Calculated properties

At the r²SCAN level, orthorhombic TaZr₃N₂ (No. 63) shows a bandwidth of hyperbolic dispersion of 0.00 eV, a metric chroma (C*) of 3, a color coordinate L* of 74, a CIELAB a* of -3, a yellowness (b*) of -2 and a lowest principal plasma energy of 3.31 eV.
According to r²SCAN, tetragonal Mo₂VTi₂ (No. 139) (remark: the magnetic order is undecided) has a net magnetic moment μ of 0.25 Bohr magnetons per atom.